{"formula": "FeIr3Sn4", "sg": "R3", "case": "+1.6% (0001) biaxial strain", "xc": "RPBE", "remark": "not the ground state; doubtful: it includes the strain energy of another functional's geometry", "strain energy [meV atom⁻¹]": -6.313}
{"formula": "CdInAlO4", "sg": "R3m", "case": "-1% strain applied along the [0001] axis", "xc": "PBE", "strain energy [meV atom⁻¹]": 0.750, "uniaxial stress (tension positive) [GPa]": -1.796}
{"formula": "Pd2Au3Ag", "sg": "C2/m", "case": "-0.5% (001) biaxial strain", "xc": "EAM (force field)", "strain energy [meV atom⁻¹]": 0.575, "average in-plane stress (tensile positive) [GPa]": -1.159}
{"formula": "ordered Sn0.375Ge0.625", "sg": "P3m1", "case": "+0.75% strain applied along the [11-20] axis", "xc": "GFN1-xTB (tight binding)", "strain energy [meV atom⁻¹]": 0.100, "uniaxial stress (tension positive) [GPa]": 0.222}
{"formula": "Li6Hf2O7", "sg": "C2/c", "case": "+3% biaxial strain parallel to (001), zero out-of-plane strain", "xc": "PET-OMat-S (machine-learned potential)", "strain energy [meV atom⁻¹]": 16.00, "average in-plane stress (tensile positive) [GPa]": 7.675}
{"formula": "NaCuO", "sg": "I4/mmm", "case": "uniaxially strained by +3% along [100], zero transverse strain", "xc": "CHGNet 0.3.0+D3(BJ) (machine-learned potential)", "strain energy [meV atom⁻¹]": 3.000, "uniaxial stress (tension positive) [GPa]": 2.061}
{"formula": "KLiSnN2", "sg": "P-4m2", "case": "-1% (100) biaxial strain", "xc": "PET-OMat-S (machine-learned potential)", "strain energy [meV atom⁻¹]": 1.221, "average in-plane stress (tensile positive) [GPa]": -1.132}
{"formula": "Ge2TeSe", "case": "sheet, +2% uniaxial strain along a shortest lattice vector, other dimensions held", "xc": "PET-OMat-S (machine-learned potential)", "strain energy [meV atom⁻¹]": 2.154, "2D uniaxial stress σ (positive in tension) [N/m]": 0.731}
{"formula": "GeSiO4", "sg": "Pmn21", "case": "+0.8% biaxial strain in the (001) plane", "xc": "MACE-MPA-0 (machine-learned potential)", "strain energy [meV atom⁻¹]": 1.659, "average in-plane stress (tensile positive) [GPa]": 3.719}
{"formula": "CdZn2S2Se", "sg": "I-4m2", "case": "+1% strain applied along the [100] axis", "xc": "CHGNet 0.3.0 (machine-learned potential)", "strain energy [meV atom⁻¹]": 0.332, "uniaxial stress (tension positive) [GPa]": 0.444}
{"formula": "tetragonal Ta", "sg": "P42/mnm", "case": "-2% strain applied along the [001] axis", "xc": "SevenNet-l3i5 (machine-learned potential)", "strain energy [meV atom⁻¹]": 2.627, "uniaxial stress (tension positive) [GPa]": -2.218}
{"formula": "Ru3RhCo2Al6", "sg": "Cmmm", "case": "+0.8% (001) biaxial strain", "xc": "PET-OMat-S (machine-learned potential)", "strain energy [meV atom⁻¹]": 1.717, "average in-plane stress (tensile positive) [GPa]": 2.633}